Calculated properties

According to optB88-vdW on rev-vdW-DF2 geometries, an ordered monolayer of the thiol C6HF5S (R-SH → RS* + ½ H2, R = pentafluorophenyl) on bare Cu(100) surface (3.16 molecules per nm², 2 per cell) (remark: this kind of calculation missed its lab check; without the metal adatoms that real thiolates bind; such changes were mostly too negative; noisy by about 0.05 eV) has a WF shift vs. uncoated substrate of 0.35 eV.
According to optB88-vdW on rev-vdW-DF2 geometries, an ordered monolayer of the phosphonic acid C8H19O3P (R-PO(OH)2 → RPO3H* + ½ H2, R = octyl) on bare Ti(0001) (3.37 molecules per nm², 1 per cell) (remark: this kind of calculation missed its lab check; r2SCAN+rVV10's magnetism here may be an artefact; such changes were mostly too negative; noisy by about 0.05 eV; a packing that reacted further is lower, so the layer may not last; without spin, though the layer may be magnetic) has a WF shift vs. uncoated substrate of -1.87 eV.
According to r²SCAN+rVV10 on rev-vdW-DF2 geometries, an ordered monolayer of the thiol C11H25NS (R-SH → RS* + ½ H2, R = 11-aminoundecyl) on bare W(110) surface (3.54 molecules per nm², 1 per cell) (remark: this kind of calculation missed its lab check; such changes were mostly too negative) has a WF shift vs. uncoated substrate of -2.66 eV.
At the optB88-vdW on rev-vdW-DF2 geometries level, an ordered monolayer of the thiol C2H6S (R-SH → RS* + H*, R = ethyl, H* on a surface anion) on uncoated rutile-phase TiO2(110) (2.61 molecules per nm², 1 per cell) (remark: this kind of calculation missed its lab check; sensitive to the slab's thickness; such changes were mostly too negative; protons moved, so the layer isn't quite the equation's product) shows a vacuum level shift ΔE_vac on coating, excluding band bending of -1.45 eV.
According to rev-vdW-DF2, an ordered monolayer of the phosphonic acid C11H25O4P (R-PO(OH)2 → RPO3H* + ½ H2, R = 11-hydroxyundecyl) on bare Ta(110) surface (3.72 molecules per nm², 2 per cell) (remark: this kind of calculation missed its lab check; such changes were mostly too negative) has a WF shift vs. uncoated substrate of -2.33 eV.
According to BEEF-vdW on rev-vdW-DF2 geometries, an ordered monolayer of the carboxylic acid C12H24O3 (R-COOH → RCOO* + ½ H2, R = 11-hydroxyundecyl) on bare (110)-oriented NiAl surface (4.33 molecules per nm², 1 per cell) (remark: this kind of calculation missed its lab check; such changes were mostly too negative) has a WF shift vs. uncoated substrate of -1.46 eV.
According to r²SCAN+rVV10 on rev-vdW-DF2 geometries, an ordered monolayer of the carboxylic acid C9H18O2 (R-COOH → RCOO* + H*, R = octyl, H* on a surface anion) on bare tetragonal SrTiO3(001), TiO2-ended (4.95 molecules per nm², 3 per cell) (remark: this kind of calculation missed its lab check; such changes were mostly too negative) has a vacuum level shift ΔE_vac on coating, excluding band bending of -0.67 eV.
According to optB88-vdW on rev-vdW-DF2 geometries, an ordered monolayer of the phosphonic acid C12H24F3O3P (R-PO(OH)2 → RPO3H* + ½ H2, R = 12,12,12-trifluorododecyl) on bare Au(111) surface (3.92 molecules per nm², 2 per cell) (remark: this kind of calculation missed its lab check; such changes were mostly too negative; noisy by about 0.05 eV; without the herringbone reconstruction) has a WF shift vs. uncoated substrate of 0.53 eV.
At the optB88-vdW on rev-vdW-DF2 geometries level, an ordered monolayer of the carboxylic acid C9H18O2 (R-COOH → RCOO* + ½ H2, R = octyl) on bare Ni(111) (4.81 molecules per nm², 1 per cell) (remark: this kind of calculation missed its lab check; such changes were mostly too negative; noisy by about 0.05 eV) shows a WF shift vs. uncoated substrate of -1.45 eV.
At the rev-vdW-DF2 level, an ordered monolayer of the amine C8H19N (R-NH2 → RNH2*, R = octyl) on bare Re(0001) surface (3.81 molecules per nm², 1 per cell) (remark: this kind of calculation missed its lab check; such changes were mostly too negative) shows a WF shift vs. uncoated substrate of -2.64 eV.
At the BEEF-vdW on rev-vdW-DF2 geometries level, an ordered monolayer of the sulfonic acid C10H5F17O3S (R-SO3H → RSO3* + H*, R = 1H,1H,2H,2H-perfluorodecyl, H* on a surface anion) on bare wurtzite ZnO(10-10) (2.98 molecules per nm², 1 per cell) (remark: this kind of calculation missed its lab check; such changes were mostly too negative) shows a vacuum level shift ΔE_vac on coating, excluding band bending of 0.82 eV.
At the r²SCAN+rVV10 on rev-vdW-DF2 geometries level, an ordered monolayer of the phosphonic acid C6H2F5O3P (R-PO(OH)2 → RPO3H* + ½ H2, R = pentafluorophenyl) on bare RuAl(110) (3.19 molecules per nm², 2 per cell) (remark: this kind of calculation missed its lab check; r2SCAN+rVV10's magnetism here may be an artefact; such changes were mostly too negative) shows a WF shift vs. uncoated substrate of -0.39 eV.